Within AM05, MnGa2S2O2 (C2) (remark: not the ground state; doubtful: it includes the strain energy of another functional's geometry) is found to have a formation energy referenced to the I$\bar{4}$ phases of MnGa$_2$S$_4$ and MnGa$_2$O$_4$ of 39.26 meV atom⁻¹.